Simulation summary

Within rev-vdW-DF2, CH2CH2OH* on Ru(0001) with C5H5 preadsorbed at 1.9 nm⁻² (A = 1.59 nm²) is found to have a net Bader charge on the adsorbate of -0.32 e, a work function change on adsorption of -0.28 eV and a highest harmonic wavenumber of the adsorbate of 3446 cm-1.
The (20-23) surface plane of Co in P63/mmc (miscut from (10-11), no reconstruction, short first interlayer spacing on the terrace, second-lowest-energy step-edge termination (PBEsol), minimum coordination number 7 at Co) was studied in PBEsol (remark: not checked against measurements), where its work function equals 4.77 eV. In experiments on Co (phase not stated), the work function is 5 eV (typical literature value).
a short-circuited TiN(111)/HfO2(001)/TiN(111) capacitor with a polar Pca2_1 film and N-terminated electrodes (8 cation planes thick, rock-salt TiN strained to fit the film, abrupt single-domain model, polarization counted from cubic fluorite, at the interface that the polarization points toward) was studied in r2SCAN+rVV10 (remark: not checked against measurements; an electrode reconstructed; the film reconstructed here), where its distance from the film's outermost cations to the electrode's first plane equals 2.12 Å, its buckling of the electrode's first plane equals 0.16 Å, its Bader charge of the nearer half of the electrode equals -3.46 e/nm², its mean Bader charge of the film's outermost O equals -1.25 e and its greatest height of the film's O beyond its outermost cations equals 0.51 Å.
An added F atom (bonded to 1 Al at 1.79 Å and 1 Ga at 1.92 Å with an angle of 164°; 0.6 Å into the Al0.25Ga0.75N from the interface at the Ga face (0001) of Al0.25Ga0.75N) at an N vacancy with added F (charge 0; 0.6 Å into the Al0.25Ga0.75N from the interface at the Ga face (0001) of Al0.25Ga0.75N) in a stack of Al2O3-covered Al0.25Ga0.75N(0001) was studied in r2SCAN ΔSCF on HSE06 geometries (remark: atoms' shifts narrowly missed their lab check; one small model of the interface; the glass has partly ordered), where its core-level F 1s binding energy (from the valence band maximum of Al0.25Ga0.75N, calibrated to one measured line) equals 684.56 eV.
Nitrogen replacing oxygen next to tungsten replacing hafnium (N_O–W_Hf) in ordered Hf0.5Zr0.5O2 in Pc (atomically ordered alloy, global-minimum geometry for each charge state q) was studied in HSE06 (remark: its two charges lie on unlike sites or axes; not checked against measurements), where its transition level above valence band (0/-1) equals 4.08 eV, its pressure coefficient of the transition level's height above the valence band (0/-1) equals -12 meV/GPa and its pressure coefficient of the transition level's depth below the conduction band (0/-1) equals 22 meV/GPa.
Niobium replacing tantalum (Nb_Ta) in ferroelectric LiTaO3 was studied in DD-RSH-CAM, where its distance from the Nb atom to its nearest neighbour, O (charge +4) equals 1.79 Å, its displacement of the Nb atom from the lattice site (charge +4) equals 0.64 Å, its distance from the Nb atom to its nearest neighbour, O (charge +3) equals 1.81 Å, its displacement of the Nb atom from the lattice site (charge +3) equals 0.43 Å, its distance from the Nb atom to its nearest neighbour, O (charge 0) equals 1.87 Å and its displacement of the Nb atom from the lattice site (charge 0) equals 0.02 Å.
The reaction W-O + H2O → W-OH + H-O of one molecule with one W-O bond in amorphous WO3 (at one 1.94 Å bond picked as typical, with the attacked W bonded to 6 O, and the leaving O to 2 W at an angle of 121° to the bond, with the molecule beside it, before it reacts) was studied in r2SCAN+rVV10 (remark: a learned potential made the glass; other bonds change too; its cells are open ones, with large voids), where its Bader charge of the attacked W equals 3.04 e, its Bader charge of the leaving O equals -1.03 e, its Bader charge of the molecule's O equals -1.28 e and its Bader charge of the transferred H equals 0.66 e.
Within r2SCAN+rVV10, an α-In2Se3-type monolayer of AlGaSeTe2 (Te-Al-Se-Ga-Te from the bottom) (relaxed from a polar start, fourfold metal below and sixfold above) (remark: not checked against measurements; the polar form is unstable; another form is lower than the polar one) is found to have a thickness between its outer atomic planes of 6.52 Å, a height of the middle anion above the metals' mean of 0.366 Å, an out-of-plane 2D polarization (positive upward) of -8.31 pC/m and an electrostatic potential step (vacuum above minus below) of -0.938 V.